Computed values

orthorhombic SiTe (Cmcm, No. 63)
functional: HSE06
computed band gap: 0.00 eV
experiment: SiTe (amorphous): optical gap 1.24 eV (mobility edge to mobility edge transition, pump-probe reflectivity)